First-principles data

With r2SCAN, we obtain for the (110) surface of Sc2SnO [Pnma] a surface energy γ of 0.91 J m-2.
Calculations on a (20-21)-oriented surface of K$_2$Mg$_2$Si$_2$O$_7$ [P-31m] with r2SCAN yield a surface energy γ of 0.85 J m-2.
In the lab, SiC (phase not stated) shows a mean surface energy of 2.8 J/m² (ceramic). Calculations on the (21-30) surface of 4H-SiC [P63mc] with r2SCAN yield a surface energy γ of 3.14 J m-2.
With r2SCAN, we obtain for a (10-10)-oriented surface of beta-diniobium nitride [P-31m] a surface energy γ of 2.85 J m-2.
Calculations on the (001) surface of Cu2CdSiSe4 [I-42m] with r2SCAN (remark: may be polar) yield a surface energy γ of 1.06 J m-2.
Calculations on a (0001)-oriented surface of BaAg$_2$ [Imma] with r2SCAN yield a surface energy γ of 0.67 J m-2.
With r2SCAN, we obtain for a (2 0 1)-oriented surface of SrSnI$_4$ [C2/m] a surface energy γ of 0.11 J m-2.
Calculations on a (1 1 0)-oriented surface of TlFeBr$_3$ [Pnma] with r2SCAN+rVV10 yield a surface energy γ of 0.32 J m-2.
With r2SCAN+rVV10, we obtain for a (1 0 -1)-oriented surface of LuWN$_2$ [P-1] a surface energy γ of 1.57 J m-2.
With r2SCAN, we obtain for the (111) surface of TiAlGe [Cmcm] a surface energy γ of 1.42 J m-2.
With r2SCAN, we obtain for a (10-10)-oriented surface of Hf$_6$NiTe$_2$ [P-62m] (no spin) a surface energy γ of 1.31 J m-2.
Calculations on a (2 2 1)-oriented surface of L12 ScIn$_3$ with r2SCAN yield a surface energy γ of 0.76 J m-2.
With r2SCAN+rVV10, we obtain for a (12-38)-oriented surface of TiW$_7$ [R-3m] a surface energy γ of 4.01 J m-2.
With r2SCAN+rVV10, we obtain for a (1 0 1)-oriented surface of defect chalcopyrite mercury indium selenide a surface energy γ of 0.51 J m-2.
With r2SCAN, we obtain for a (1 1 0)-oriented surface of La$_3$Al$_5$O$_{12}$ [Ia-3d] (remark: may be polar) a surface energy γ of 1.80 J m-2.
Calculations on a (1 3 1)-oriented surface of LaCuGe$_2$ [Cmcm] with r2SCAN yield a surface energy γ of 0.91 J m-2.
Calculations on a (1 0 0)-oriented surface of antimony phosphate (SbPO$_4$) [P2$_1$/c] with r2SCAN+rVV10 yield a surface energy γ of 0.29 J m-2.
Calculations on a (05-54)-oriented surface of Rb$_4$CdBr$_6$ [R-3c] with r2SCAN yield a surface energy γ of 0.19 J m-2.
With r2SCAN, we obtain for the (110) surface of InAlN2 [Pna21] a surface energy γ of 1.89 J m-2.
With r2SCAN+rVV10, we obtain for the (31-1) surface of Dy4MgS7 [C2/m] a surface energy γ of 0.78 J m-2.
With r2SCAN, we obtain for a (1 2 3)-oriented surface of Ag$_2$ZnGeTe$_4$ [I-4] (remark: may be polar) a surface energy γ of 0.37 J m-2.
With r2SCAN+rVV10, we obtain for a (1 0 -1)-oriented surface of KSnO$_2$ [P2$_1$/c] a surface energy γ of 0.45 J m-2.
Calculations on the (111) surface of orthorhombic NiGe [Pnma] (no spin) with r2SCAN+rVV10 yield a surface energy γ of 1.70 J m-2.
With r2SCAN, we obtain for a (3 0 2)-oriented surface of CaRh$_2$O$_4$ [Pnma] a surface energy γ of 1.85 J m-2.